DFT results

According to r²SCAN+rVV10, C18H22CuN4O8S2 [P-1] has a magnetisation of 0.024 T.

At the r²SCAN+U level, Cu2Mn3O8 [C2/m] shows an electron mass (at 40° from the normal to the ab plane) of 2.4 m_e, an electron mass (along b) of 3.4 m_e and an electron mass (at 40° from a) of 39 m_e.

At the r²SCAN+rVV10 shifted to the HSE06 gap level, C7H10CuN2O6 [P-1] shows an onset of direct absorption at 1 per μm of 2.94 eV, a calculated onset above band gap of 0.05 eV, an onset of direct absorption at 10 per μm of 3.47 eV, a direct absorption at 589 nm of 0.00 per μm and an efficiency of an ideal solar cell 0.5 μm thick by direct absorption of 5.0 %.

According to r2SCAN meta-GGA, SrMg6Zn3 [P21/m] has a mean Bader charge (Sr) of 1.31 e, a mean Bader charge (Mg) of 1.14 e and a mean Bader charge (Zn) of -2.72 e.

At the r²SCAN+U level, HgMo(SO4)2 [R-3] shows an electron mass (in the ab plane) of 2.2 m_e.

At the r2SCAN meta-GGA level, BaMgPdZn2 [Imm2] shows an interband ε2 (3 eV) of 6.6 and an interband ε2 (5 eV) of 2.8.

According to HSE06 hybrid DFT, RbPF6 [R-3m] has a calculated least direct gap of 10.05 eV and a calculated band gap with spin-orbit coupling of 9.95 eV.

At the r²SCAN+rVV10 level, TaP2Se6 [R3] shows a states at the Fermi level per eV per atom of its element (Ta 5d) of 1.47, a states at the Fermi level per eV per atom of its element (P 3p) of 0.16 and a states at the Fermi level per eV per atom of its element (Se 4p) of 0.21.